Compound & Symmetry & System & Method & Remark & Result \\
\hline
α-Al2O3 & R-3c & interstitial Ta, in its lowest form at each charge & DD-r2SCAN & the same atoms are lower as another defect; a doubtful state; the supercell may bias an open shell's anisotropy; not checked against measurements & slope of defect formation energy vs. (001) biaxial tensile strain, charge state +4, Fermi level at VBM -212 meV/%; slope of defect formation energy vs. tensile strain, uniaxial stress along [100], charge +4, Fermi level at the valence band edge -75 meV/% \\
alpha-quartz GeO2 & P3121 & Al on Ge's site next to Al on Ge's site, in its lowest form at each charge & DD-r2SCAN & the supercell may bias an open shell's anisotropy; not checked against measurements & slope of defect formation energy vs. (001) biaxial tensile strain, charge state -1, Fermi level at VBM -44 meV/%; dE_f/dε for uniaxial stress ∥ [100] (ε > 0 in tension, q = -1, EF = E_VBM, min. over orientations) -25 meV/%; max. dE_f/dε over orientations (uniaxial stress ∥ [100], tensile ε > 0, q = -1, EF = E_VBM) -8 meV/% \\
monoclinic HfO2 & P21/c & In on Hf's site next to interstitial H, in its lowest form at each charge & DD-r2SCAN & the supercell may bias an open shell's anisotropy; not checked against measurements & slope of defect formation energy vs. (001) biaxial tensile strain, charge state +1, Fermi level at VBM -88 meV/%; slope of defect formation energy vs. tensile strain, uniaxial stress along [100], charge +1, Fermi level at the valence band edge -8 meV/% \\
monoclinic zirconium(IV) oxide & P2_1/c & complex of a Cl substitutional on O and a Ta substitutional on Zr (Cl_O–Ta_Zr), charge-state-specific ground-state geometry & DD-r2SCAN & the supercell may bias an open shell's anisotropy; not checked against measurements & slope of defect formation energy vs. (001) biaxial tensile strain, charge state +1, Fermi level at VBM -181 meV/%; slope of defect formation energy vs. tensile strain, uniaxial stress along [100], charge +1, Fermi level at the valence band edge 42 meV/% \\